{"compound": "BaBi2HfO6", "space_group": "R3, No. 146", "system": "at the lattice parameters of SrBi2HfO6", "method": "HSE06 hybrid DFT", "computed smallest direct gap [eV]": 4.133, "median energy of the optical transitions [eV]": 7.951}
{"compound": "GdAgS2", "space_group": "R-3m, No. 166", "method": "DFT (PBEsol)", "shear modulus (Hill average) [GPa]": 19.33, "Young's modulus (Hill average) [GPa]": 53.51, "elastic constant C11 [GPa]": 137.7, "elastic constant C12 [GPa]": 65.99, "elastic constant C13 [GPa]": 56.85, "elastic constant C33 [GPa]": 83.44}
{"compound": "Ga7AlTe3Se5", "space_group": "P3m1, No. 156", "system": "+0.75% biaxial strain parallel to (0001)", "method": "rev-vdW-DF2", "remark": "doubtful: the gap is so narrow that the bands may be inverted", "hole mass (harmonic mean over directions) [m_e]": 0.092}
{"compound": "Ti2TaNbCo12", "space_group": "P4/mmm, No. 123", "method": "SevenNet-0 (machine-learned potential)", "shear modulus (Hill average) [GPa]": 57.09, "Young's modulus (Hill average) [GPa]": 156.1, "elastic constant C11 [GPa]": 234.8, "elastic constant C12 [GPa]": 173.9, "elastic constant C13 [GPa]": 178.4, "elastic constant C33 [GPa]": 231.3}